Simulation summary

B2GP-PLYP-D3(BJ)//ωB97X-D3(BJ) run on gas-phase dissociative electron attachment e⁻ + GaMe2(SMe) → GaMe2 + SMe⁻ (remark: not checked against measurements) finished: Eth (thermochemical, 0 K) = 1.86 eV
B2GP-PLYP-D3(BJ)//ωB97X-D3(BJ) run on gas-phase ion-pair formation e⁻ + Hf(iPr)(OMe)3 → Hf(OMe)3⁺ + iPr⁻ + e⁻ (remark: not checked against measurements) finished: Eth (thermochemical, 0 K) = 9.22 eV
ωB97M-V//ωB97X-D3(BJ) run on gas-phase ion-pair formation e⁻ + acac → CH3CCHC(O)CH3⁺ + O⁻ + e⁻, parent molecule: the neutral radical of the acetylacetonato ligand (remark: not checked against measurements) finished: Eth (thermochemical, 0 K) = 11.43 eV
ωB97M-V//ωB97X-D3(BJ) run on gas-phase dissociative electron attachment e⁻ + SiH2(PMe3) → SiH(PMe3) + H⁻ (remark: not checked against measurements) finished: Eth (thermochemical, 0 K) = 2.51 eV
r²SCAN-D4//ωB97X-D3(BJ) run on the gas-phase dissociative electron attachment e⁻ + Rh(NMe2)2 → Rh(NMe2) + NMe2⁻ (remark: not checked against measurements) finished: Eth (thermochemical, 0 K) = 2.34 eV
PBE0-D3(BJ)//ωB97X-D3(BJ) run on gas-phase dissociative ionization e⁻ + AlCl(OEt) → AlCl⁺ + OEt + 2 e⁻ (remark: not checked against measurements; a structure keeps a stray imaginary mode) finished: Eth (thermochemical, 0 K) = 11.86 eV
CCSD(T)//ωB97X-D3(BJ) run on gas-phase dissociative electron attachment e⁻ + GaMe2(NMe2) → GaMe2 + NMe2⁻ (remark: not checked against measurements) finished: Eth (thermochemical, 0 K) = 3.06 eV
r²SCAN-D4//ωB97X-D3(BJ) run on gas-phase ion-pair formation e⁻ + AlMeI2 → AlMeI⁺ + I⁻ + e⁻ (remark: not checked against measurements) finished: Eth (thermochemical, 0 K) = 7.27 eV
r²SCAN-D4//ωB97X-D3(BJ) run on gas-phase dissociative electron attachment e⁻ + PEt → P + C2H5⁻ (remark: not checked against measurements) finished: Eth (thermochemical, 0 K) = 2.95 eV
PBE0-D3(BJ)//ωB97X-D3(BJ) run on dissociative electron ionisation of an isolated AsOCl3 molecule giving neutral AsOCl2, Cl⁺ and 2 outgoing electrons (remark: not checked against measurements) finished: Eth (thermochemical, 0 K) = 15.77 eV
PBE0-D3(BJ)//ωB97X-D3(BJ) run on gas-phase ion-pair formation e⁻ + LaCl3(NCMe) → LaCl2(NCMe)⁺ + Cl⁻ + e⁻, NCMe: acetonitrile (remark: not checked against measurements) finished: Eth (thermochemical, 0 K) = 6.84 eV
r²SCAN-D4//ωB97X-D3(BJ) run on the gas-phase dissociative ionization e⁻ + WO2F2 → WOF2⁺ + O + 2 e⁻ (remark: not checked against measurements) finished: Eth (thermochemical, 0 K) = 16.42 eV
ωB97M-V//ωB97X-D3(BJ) run on gas-phase electron-impact dissociative ionization e + InH2Br → InHBr⁺ + H + 2e (remark: not checked against measurements) finished: Eth (thermochemical, 0 K) = 10.17 eV
CCSD(T)//ωB97X-D3(BJ) run on gas-phase dissociative ionization e⁻ + GaMeF → GaF⁺ + CH3 + 2 e⁻ (remark: not checked against measurements) finished: Eth (thermochemical, 0 K) = 11.30 eV
ωB97M-V//ωB97X-D3(BJ) run on dissociative electron attachment to gas-phase SnCl2(OH) producing SnCl2⁻ and OH (remark: not checked against measurements) finished: Eth (thermochemical, 0 K) = 0.24 eV
r²SCAN-D4//ωB97X-D3(BJ) run on the gas-phase dissociative electron attachment e⁻ + W(NtBu)2(NMe2) → W(NtBu)(NMe2)⁻ + NtBu (remark: not checked against measurements; a ground state's spin is unsure) finished: Eth (thermochemical, 0 K) = 4.94 eV
PBE0-D3(BJ)//ωB97X-D3(BJ) run on gas-phase dissociative ionization e⁻ + BH(OMe)2 → BH(OMe)⁺ + OCH3 + 2 e⁻ (remark: not checked against measurements) finished: Eth (thermochemical, 0 K) = 12.05 eV
B2GP-PLYP-D3(BJ)//ωB97X-D3(BJ) run on the gas-phase dissociative ionization e⁻ + NEtMe → C2H5⁺ + NMe + 2 e⁻, parent molecule: ethylmethylaminyl radical (remark: not checked against measurements) finished: Eth (thermochemical, 0 K) = 11.10 eV
r²SCAN-D4//ωB97X-D3(BJ) run on dissociative electron ionisation of an isolated ZrH2Cl molecule giving neutral ZrHCl, H⁺ and 2 outgoing electrons (remark: not checked against measurements; a structure keeps a stray imaginary mode) finished: Eth (thermochemical, 0 K) = 16.61 eV
PBE0-D3(BJ)//ωB97X-D3(BJ) run on Cl-loss channel forming NiO⁻ in DEA to gaseous NiOCl (remark: not checked against measurements; a ground state's spin is unsure) finished: Eth (thermochemical, 0 K) = 2.22 eV
r²SCAN-D4//ωB97X-D3(BJ) run on gas-phase ion-pair dissociation e⁻ + RhOCl → RhO⁺ + Cl⁻ + e⁻ (remark: not checked against measurements) finished: Eth (thermochemical, 0 K) = 8.75 eV
ωB97M-V//ωB97X-D3(BJ) run on the gas-phase dissociative electron attachment e⁻ + RhHCl → RhH + Cl⁻ (remark: not checked against measurements) finished: Eth (thermochemical, 0 K) = -0.38 eV
B2GP-PLYP-D3(BJ)//ωB97X-D3(BJ) run on the gas-phase dissociative ionization e⁻ + Co(O)H2 → CoH2 + O⁺ + 2 e⁻ (remark: not checked against measurements; the double hybrid and the other functionals disagree; spin-contaminated; a species has a lower, rearranged form; the neutral has a lower form) finished: Eth (thermochemical, 0 K) = 15.56 eV
ωB97M-V//ωB97X-D3(BJ) run on gas-phase electron-impact dissociative ionization e + BH2(SiH3) → BH(SiH3)⁺ + H + 2e (remark: not checked against measurements) finished: Eth (thermochemical, 0 K) = 11.78 eV